Simulation summary

1. C1 W1 in P-6m2, isolated [2-1-10] wire in vacuum, 1.86 nm in diameter,, W₃₈C₃₈ per period, 76 atoms in total: RPBE on rescaled r2SCAN geometries N(E_F) 0.361 states/(eV atom)
2. Ru1 Si1 in Pm-3m, isolated [110] wire in vacuum, 0.96 nm in diameter,, Ru₁₂Si₁₂ per period, 24 atoms in total: RPBE on rescaled r2SCAN geometries N(E_F) 0.395 states/(eV atom)
3. C1 Ta1 in Fm-3m, randomly distributed substitutional Cu on Ta sites, 6% of Ta sites, equivalent to 2.9 per 100 total lattice sites: r2SCAN on PBEsol geometries N(E_F) 0.27 states/(eV atom)
4. CuAl2 in I4/mcm, randomly placed Ta atoms on Al sites, 11.9 per 100 lattice sites, or 18% of the Al sites: PBEsol N(E_F) 0.40 states/(eV atom)
5. Nb1 Si2 in P6₂22, isolated [0001] wire in vacuum, 1.01 nm in diameter,, Nb₁₂Si₂₄ per period, 36 atoms in total: PBEsol on rescaled r2SCAN geometries (remark: partly reconstructed from the ideal cut; functionals differ widely on its moments; its moments gain little, and may vanish with more k-points) N(E_F) 0.695 states/(eV atom)
6. Al3 Sc1 in Pm-3m, randomly distributed substitutional Ru on Al sites, 8% of Al sites, equivalent to 5.8 per 100 total lattice sites: PBEsol N(E_F) 0.42 states/(eV atom)